Simulation summary

We ran Meep, on r2SCAN on oP10-iron tetraboride (gap: HSE06, wavelength: 450, period: 100, width: 30, height: 150) and found that its wire-grid extinction ratio at 450 nm is 25.3 dB and its wire-grid transmittance at 450 nm is 75 %.